Ti3W4 intermetallic (Fmm2, #42), (010) slab, 11.3 Å thick layer; DFT (PBEsol); γ_surf 2.80 J m⁻²